First-principles data

β-Si3N4(0001) with surface densities of 6.0 nm⁻² for NH2 and 6.0 nm⁻² for NH, gain peak (mostly the Mo-N stretch of N bonded to Mo and Si) in the infrared difference spectrum (after less before, reacting groups only, field normal to the surface, 20 cm-1 line width) of the step N-MoCl4* + NH3 → N-MoCl3(NH2)* + HCl (earlier: MoCl5 binds at N-H and loses Cl as HCl; one surface proton had also moved), 1.5 nm² cell by r²SCAN+rVV10 (remark: such values missed their lab check in r2SCAN+rVV10; the product may have lower forms) => ν̃_harm 1074 cm⁻¹
H/Si(110) (H-capped everywhere but the reacting site), band of the umbrella of GeH3 bonded to Si (one mode per cell) at the reacting site before the step GeH3* → GeH* + H2(g) (at two bonded surface atoms (Si-GeH3 and Si-H)), 1.3 nm² cell by PBEsol => ν̃_harm 741 cm⁻¹
baddeleyite-type HfO2, H_i-Al_Hf, charge 0, C1 symmetry, local vibrational mode: the highest of 2, mainly a stretch of O-H by r²SCAN => ν_harm 3622 cm⁻¹, wavenumber ν̃ in the harmonic approximation for ²H on the defect's H site 2632 cm⁻¹, ¹⁸O-labelled mode wavenumber in the harmonic approximation (label replacing one ¹⁶O at 0.97 Å from the H of the defect) 3610 cm⁻¹
dimerized 2×1 (100) surface of Si0.5Ge0.5 with one hydrogen atom chemisorbed on each dimer atom, band of the antisymmetric Hf-Cl stretch of Cl bonded to Hf (2 modes per cell) at the reacting site after the step Si-H* + HfCl4 → Si-HfCl3* + HCl, 1.2 nm² cell by r²SCAN+rVV10 (remark: one random arrangement of the alloy; the product may have lower forms) => intensity-weighted mean harmonic frequency 395 cm⁻¹, harmonic wavenumber ν̃ of the deuterated analogue (D instead of H) 395 cm⁻¹
gaseous ReOF, name: fluorooxorhenium by ωB97X-D3(BJ) => harmonic vibrational frequency of mode 1 of 3 (ascending order) 163 cm⁻¹, harmonic vibrational frequency of mode 2 of 3 (ascending order) 694 cm⁻¹, harmonic vibrational frequency of mode 3 of 3 (ascending order) 1108 cm⁻¹
saturated AlN(10-10) with one Al–NH2 bond per topmost Al and one N–H bond per topmost N, band of the Mo-O stretch of O bonded to Mo (mixed with the twist of NH2 bonded to Al and Mo; bend of NH bonded to three Al; the lower in wavenumber of 2 such; one mode per cell) at the reacting site after the step N-H* + MoO2Cl2 → N-MoO2Cl* + HCl, 0.9 nm² cell by rev-vdW-DF2 (remark: the product may have lower forms) => ν̃_harm 883 cm⁻¹
gaseous InF2Cl⁻, doublet, anion of: chlorodifluoroindium by ωB97X-D3(BJ) => harmonic vibrational frequency of mode 1 of 6 (ascending order) 102 cm⁻¹, harmonic vibrational frequency of mode 2 of 6 (ascending order) 124 cm⁻¹, harmonic vibrational frequency of mode 3 of 6 (ascending order) 148 cm⁻¹, harmonic vibrational frequency of mode 4 of 6 (ascending order) 288 cm⁻¹, harmonic vibrational frequency of mode 5 of 6 (ascending order) 487 cm⁻¹, harmonic vibrational frequency of mode 6 of 6 (ascending order) 493 cm⁻¹
gaseous MoO(OH), name: hydroxooxomolybdenum by ωB97X-D3(BJ) => harmonic vibrational frequency of mode 1 of 6 (ascending order) 177 cm⁻¹, harmonic vibrational frequency of mode 2 of 6 (ascending order) 448 cm⁻¹, harmonic vibrational frequency of mode 3 of 6 (ascending order) 540 cm⁻¹, harmonic vibrational frequency of mode 4 of 6 (ascending order) 712 cm⁻¹, harmonic vibrational frequency of mode 5 of 6 (ascending order) 1046 cm⁻¹, harmonic vibrational frequency of mode 6 of 6 (ascending order) 3955 cm⁻¹
amorphous SiO2 surface carrying 4.1 × 10¹⁴ OH/cm², band of the twist of CH2 bonded to C and Si (mixed with the rock of CH3 bonded to C; the lower in wavenumber of 2 such; one mode per cell) at the reacting site after the step O-H* + Si(nPr)(OMe)3 → O-Si(nPr)(OMe)2* + MeOH, 1.5 nm² cell by r²SCAN+rVV10 (remark: such values missed their lab check in r2SCAN+rVV10; one small patch, and a learned potential made the glass; the product may have lower forms) => ν̃_harm 1014 cm⁻¹
corundum (Al2O3), Si_Al-C_Al, charge +2, C3 symmetry, local vibrational mode: the 2nd highest of 2, mostly of atoms other than the defect's C and Si by HSE06 at r²SCAN's lattice (remark: its lab check passed, but had no case like this) => harmonic vibrational frequency (80-site supercell, single k-point) 1072 cm⁻¹
gaseous MoH(CO)⁺, quintet, cation of: carbonylhydridomolybdenum by ωB97X-D3(BJ) => harmonic vibrational frequency of mode 1 of 6 (ascending order) 257 cm⁻¹, harmonic vibrational frequency of mode 2 of 6 (ascending order) 295 cm⁻¹, harmonic vibrational frequency of mode 3 of 6 (ascending order) 324 cm⁻¹, harmonic vibrational frequency of mode 4 of 6 (ascending order) 479 cm⁻¹, harmonic vibrational frequency of mode 5 of 6 (ascending order) 1986 cm⁻¹, harmonic vibrational frequency of mode 6 of 6 (ascending order) 2296 cm⁻¹
m-ZrO2, C_i center, charge +2, C1 symmetry, local vibrational mode: the 3rd highest of 3 by RPBE at r²SCAN's lattice (remark: its lab check passed, but had no case like this; may lie within the host's longitudinal optical band) => ν_harm 818 cm⁻¹